Q: What does DFT (r2SCAN) give for an Re atom inserted into amorphous W<sub>36</sub>Si<sub>14</sub>N<sub>50</sub> (initially placed in the largest voids and relaxed, averaged over sites) (remark: a learned potential made the glass)?
A: The Bader charge of Re (at rest) is 0.65 e, the Bader volume of Re (at rest) is 16.5 Å³, the magnetic moment of Re (at rest) is 0 μB and the distance from Re to its nearest atom (at rest) is 2.00 Å.